Calculated properties

Formula & Symmetry & System & Method & Remark & Result \\
\hline
CsCl-type RuAl & - & - & GGA-PBE & - & density of electronic states g(E) within roughly 0.2 eV on either side of the Fermi level 0.820 states/eV per atom; average Fermi velocity 5.413 10⁵ m/s \\
MgIn & P4/mmm & +2% biaxial strain in the (110) plane & PET-OMat-S (machine-learned potential) & doubtful: it relaxed to a cell whose proportions differ from the given one's by over 8%; without LO-TO splitting & highest optical phonon frequency at Γ 180 cm⁻¹ \\
PdP$_6$H$_{12}$O$_4$ & C2/m, #12 & - & r2SCAN+rVV10 & - & volume 12.9 A^3/atom \\
Ga$_6$N$_5$P & P3m1, #156 & - & r²SCAN & - & volume 12.7 A^3/atom \\
HfZrSe$_4$ & P-3m1, #164 & biaxially strained by +2.25% in the (0001) plane, cell otherwise fixed & PBE+D3(BJ) & without LO-TO splitting & highest optical phonon frequency at Γ 245 cm⁻¹ \\
Co$_3$Fe & Pm-3m, #221 & - & PW91 & - & volume 11.1 A^3/atom \\
TiNb$_2$TaC$_4$ & P2/m, #10 & - & MACE-MPA-0 (machine-learned potential) & without LO-TO splitting & highest optical phonon frequency at Γ 718 cm⁻¹ \\
Sn3Se5S & - & sheet, +1% biaxial strain in its plane & r2SCAN+rVV10 & - & calculated VBM–CBM gap 1.21 eV \\